First-principles data

With HSE06 on r2SCAN geometries, we obtain for an O atom (bonded to 4 Zn; 3.68 Å from the defect) at interstitial H (charge -1; as H on metal; nearest metals Zn at 1.7 Å, Zn at 1.8 Å, In at 2.7 Å, Zn at 2.7 Å and Zn at 2.9 Å) in amorphous ternary oxide containing indium and zinc in a mole ratio of 1 to 3 (remark: such values missed their lab check; a learned potential made the glass; usually not the lowest form at this charge) a ¹⁷O C_Q of 3.35 MHz.
Calculations on an O atom (bonded to 3 Ga at 1.84 to 1.96 Å) in Ga2O3 in the amorphous state (defect-free, quenched sample 4) with r2SCAN with semicore states (remark: such values missed their lab check; a learned potential made the glass) yield a ¹⁷O C_Q of 5.78 MHz.
Calculations on an O atom (bonded to 2 In and 1 Ga; 3.51 Å from the defect) at interstitial H (charge -1; as a hydroxyl; nearest metals In at 2.4 Å, Zn at 2.5 Å, In at 2.5 Å, In at 2.8 Å and In at 2.9 Å) in amorphous In-Ga-Zn oxide (In:Ga:Zn = 4:1:1) with r2SCAN (remark: such values missed their lab check; a learned potential made the glass; metals trap two of the electrons, and in HSE06 such forms are almost never as stable as charge +1; includes a lasting rearrangement of the glass) yield a ¹⁷O C_Q of 5.66 MHz and an EFG asymmetry parameter η of 0.22.
With HSE06 on r2SCAN geometries, we obtain for an O atom (bonded to 2 In and 2 Ga; to 2 In and 1 Ga without the defect; 2.96 Å from the defect) at interstitial H (charge -1; as a hydroxyl; nearest metals Ga at 2.3 Å, Ga at 2.5 Å, In at 2.7 Å, Ga at 2.9 Å and In at 3.1 Å) in amorphous ternary oxide containing indium and gallium in a mole ratio of 1 to 2 (remark: such values missed their lab check; a learned potential made the glass; metals trap two of the electrons, and in HSE06 such forms are almost never as stable as charge +1) a ¹⁷O C_Q of 3.46 MHz.
With HSE06 on r2SCAN geometries, we obtain for an O atom (bonded to 2 In and 2 Zn; 3.95 Å from the defect) at an O vacancy holding one H (charge +1; as H on metal; the missing O was bonded to 2 In and 2 Zn; nearest metals In at 2.1 Å, Zn at 2.2 Å, Zn at 2.6 Å, In at 2.6 Å and Zn at 3.3 Å) in amorphous ternary oxide containing indium and zinc in a mole ratio of 2 to 1 (remark: such values missed their lab check; a learned potential made the glass) a ¹⁷O C_Q of 2.05 MHz.
With r2SCAN, we obtain for an O atom (bonded to 4 In; 3.21 Å from the defect) at interstitial H (charge -1; as H on metal; nearest metals Ga at 1.5 Å, In at 2.3 Å, In at 2.9 Å, In at 3.1 Å and In at 3.3 Å) in a-In–Ga–Zn–O with cation ratio In:Ga:Zn = 2:1:1 (remark: such values missed their lab check; a learned potential made the glass; usually not the lowest form at this charge; includes a lasting rearrangement of the glass) a ¹⁷O C_Q of 2.88 MHz and an EFG asymmetry parameter η of 0.89.
With r2SCAN with semicore states, we obtain for an O atom (bonded to 1 In, 1 Ga and 1 Zn at 1.89 to 2.10 Å) in a-In–Ga–Zn–O with cation ratio In:Ga:Zn = 2:1:2 (defect-free, quenched sample 2) (remark: such values missed their lab check; a learned potential made the glass) a ¹⁷O C_Q of 5.57 MHz.
With LAK on r2SCAN geometries, we obtain for an O atom (bonded to 1 In, 2 Ga and 1 Zn; 2.90 Å from the defect) at an O vacancy (charge +2; the missing O was bonded to 1 In, 1 Ga and 1 Zn; nearest metals Zn at 2.3 Å, Zn at 2.8 Å, Ga at 3.0 Å, Ga at 3.0 Å and In at 3.2 Å) in InGaZnO4 quenched into the amorphous state at 3 K ps⁻¹ (remark: such values missed their lab check; a learned potential made the glass; the sign means little, as η is near 1) a ¹⁷O C_Q of -2.54 MHz.